alpha-cristobalite SiO2 (101) surface, single silanol coverage 4.9 /nm², reaction O-Sn(NMe2)3* + OH → O-Sn(NMe2)2(OH)* + NMe2 (ligand's substitution by a radical; following O-H* + Sn(NMe2)4 → O-Sn(NMe2)3* + HNMe2; the grafted Sn is bonded to one O of the surface), A = 1.63 nm² per surface cell | r2SCAN+rVV10 (remark: an electron probably moves on adsorption; the surface has already gained unpaired spins) | zero-point correction to E_ads before reaction: 0.10 eV
H-covered Si(110), reaction SiH3(g) + H* → SiH4(g) (abstraction by a radical) at a surface Si atom, 1.25 nm² cell | r2SCAN+rVV10 (remark: the surface has already gained unpaired spins) | zero-point correction to E_ads before reaction: 0.07 eV